rev-vdW-DF2 gives an adlayer of dmap on Ni/Si-terminated NiSi(111) (1.54 nm² cell, dmap: 1-dimethylamino-2-propoxide) (remark: lies above a mixture of thinner and denser layers in rev-vdW-DF2) a work function (3.2 per nm²) of 2.99 eV and a mean Bader charge per adsorbate (3.2 per nm²) of -0.83 e.

scalar-relativistic LDA gives an isolated pair of neutral P and Fe atoms (lowest electronic state found, relative to the separate atoms) (remark: not checked against measurements) an interaction energy (0.5 Å apart) of 775.6 eV, an interaction energy (0.6 Å apart) of 448.4 eV, an interaction energy (0.7 Å apart) of 266.5 eV, an interaction energy (0.8 Å apart) of 153.6 eV, an interaction energy (0.9 Å apart) of 88.11 eV and an interaction energy (1 Å apart) of 51.62 eV.

HSE06 gives Cu interstitial migration in m-ZrO2 (path: the lowest for long-range travel within one plane, charge +1) (remark: not checked against measurements) a migration barrier of 1.77 eV, a migration volume (positive if pressure raises the barrier) of 7.0 Å³, a slope of the migration barrier with tensile biaxial strain in the (001) plane of -108 meV/% and a slope of the migration barrier with tensile strain under uniaxial stress along [100] of -30 meV/%.

HSE06 + one-dimensional multiphonon theory predicts that Tc on Ga's site in wurtzite GaN in P63mc (net spin 2 μB at charge +2 and 1 μB at charge +1) (remark: such values missed their lab check badly, and real capture can be far faster) has a direct multiphonon capture cross-section at 300 K (hole capture at charge +1) of 7.3e-23 cm², a direct multiphonon capture cross-section at 150 K (hole capture at charge +1) of 5e-24 cm², a direct multiphonon capture cross-section at 450 K (hole capture at charge +1) of 5.2e-22 cm², a direct multiphonon capture coefficient at 300 K (hole capture at charge +1) of 7.4e-16 cm³/s and an activation energy of the capture cross-section near 300 K (hole capture at charge +1) of 0.12 eV.